Simulation summary

r2SCAN on HSE06 geometries run on 4H-carborundum, C-site B adjacent to Si-site Sc, 4H crystal, complex on hexagonal (h) carbon and cubic (k) silicon sites, Q = -1, electron spin 1/2, roughly Cs geometry finished: net spin on all the B atoms = 0.55 electrons, net spin on all the C atoms = 0.17 electrons, net spin on all the Sc atoms = 0.21 electrons, net spin on all the Si atoms = 0.07 electrons
PBEsol on HSE06 geometries run on h-boron nitride, B-on-N antisite, q = -1, S = 1/2, nearly C_3v, lattice parameters fixed at experimental values finished: net spin on all the B atoms = 0.82 electrons, net spin on all the N atoms = 0.18 electrons